ion-pair production in the gas phase (e + BF3(NH3) → BF2(NH3)⁺ + F⁻ + e) by PBE0-D3(BJ)//ωB97X-D3(BJ) (remark: not checked against measurements; a structure keeps a stray imaginary mode) -> thermochemical onset at 0 K 9.36 eV
amorphous multicomponent oxide with In, Ga and Zn cations in a mole ratio of 3:1:2, Zn atom (bonded to 4 O at 1.94 to 1.99 Å), undefected host, quenched structure no. 3 by LAK on r2SCAN geometries (remark: such values missed their lab check; a learned potential made the glass) -> ⁶⁷Zn NQCC (C_Q) -8.3 MHz
dissociative attachment process e + SF2Br → Br⁻ + SF2 in the gas phase by PBE0-D3(BJ)//ωB97X-D3(BJ) (remark: not checked against measurements) -> thermochemical onset at 0 K -2.44 eV
Ca3Rh8B6 [Fmmm], r2SCAN structure, axes a < b < c by r2SCAN + Boltzmann transport with a constant mean free path (remark: this method missed its lab check) -> Hall carrier density at 295 K from the absolute value of the average Hall coefficient 1.80 ×10²² cm⁻³, Hall mobility μ_H at 295 K per nanometer of mean free path 1.63 cm²/Vs
1,3-dimethylimidazol-2-ylidene adsorbed on amorphous SiO2 with 4.1 F per nm², associative (non-dissociative) adsorption at 0.69 nm⁻² by r2SCAN+rVV10 (remark: one small patch, and a learned potential made the glass; the surface is metastable, as it has a lower form) -> shortest bond from adsorbate C to surface Si 2.01 Å, maximum change in C–N bond length upon adsorption 0.011 Å
pristine amorphous InGaZnO4, reaction MoO2Cl2 → MoO2Cl* + Cl* (dissociative adsorption), 1.16 nm² supercell by r2SCAN+rVV10 (remark: one patch of a glass that a learned potential made; charges from the smooth valence density) -> total Bader charge of the atoms that came from the gas (at the transition state) -0.12 e, total Bader charge of the atoms that came from the gas (with the products adsorbed) -0.06 e
amorphous multicomponent oxide with In, Ga and Zn cations in a mole ratio of 1:3:6, Zn atom (bonded to 5 O at 1.94 to 2.28 Å), undefected host, quenched structure no. 2 by r2SCAN with semicore states (remark: such values missed their lab check; a learned potential made the glass) -> ⁶⁷Zn NQCC (C_Q) 21.3 MHz
Ca2SnGe2 [P4/mbm, no. 127], r2SCAN-relaxed structure by PBEsol -> resistivity–mean free path product for transport along a, constant-λ approximation 17.1 ×10⁻¹⁶ Ω m², ρ₀λ product along c (constant mean free path approximation) 24.1 ×10⁻¹⁶ Ω m², ρλ product (constant mean free path, from the direction-averaged conductivity) 18.9 ×10⁻¹⁶ Ω m²
Cu2O(100) slab with 5.6 bridge-bonded OH per nm² (native Cu oxide model), reaction OH* + AcOH → OAc* + H2O (AcOH = acetic acid), 1.43 nm² supercell by rev-vdW-DF2//r2SCAN+rVV10 (remark: not checked against measurements) -> ΔE_r for forming the adsorbed products from the non-interacting reactants -0.37 eV, reaction energy to the fully separated products, referenced to the separated reactants -0.10 eV, byproduct desorption energy, E_des 0.27 eV
a-HfO2 with a surface OH coverage of 6.7 per nm², reaction O-[C4H12NSi]* + Hf(NEtMe)4 → O-Hf(NEtMe)3* + [C4H12NSi]NEtMe (Hf(NEtMe)4 = tetrakis(ethylmethylamido)hafnium) at a full inhibitor layer of bis(dimethylamino)dimethylsilane (bound by SiMe2(NMe2)2 + H* → SiC4H12N* + C2H7N; 1.7 per nm²), 1.19 nm² supercell by rev-vdW-DF2//r2SCAN+rVV10 (remark: not checked against measurements; one patch of a glass that a learned potential made; other bonds change too) -> ΔE_r for forming the adsorbed products from the non-interacting reactants 0.42 eV, reaction energy to the fully separated products, referenced to the separated reactants -0.49 eV
two-atom system of uncharged Ge and I in free space, energy: CM frame, scattering: classical, potential: repulsive part, state: lowest found by scalar-relativistic ωB97M-V (remark: not checked against measurements) -> σ_MT(E = 100 eV) 4.88 Å², σ_MT(E = 300 eV) 3.04 Å², σ_MT(E = 1000 eV) 1.70 Å², σ_MT(E = 3000 eV) 0.884 Å²
NiAl(110) slab with one C atom substituted at the Al site 2.1 Å below its Al/Ni-terminated surface, C moves off-site on relaxation by rev-vdW-DF2 (remark: metastable, as a structure with a displaced host atom lies lower) -> z(C) − z(top atoms of clean surface) -1.28 Å, shift of C from its lattice site 1.23 Å, distance from the carbon atom to its nearest nickel neighbor 1.83 Å, distance from the carbon atom to its nearest aluminum neighbor 2.14 Å, atoms-in-molecules (AIM) charge of carbon -1.00 e, maximum host-atom displacement 0.42 Å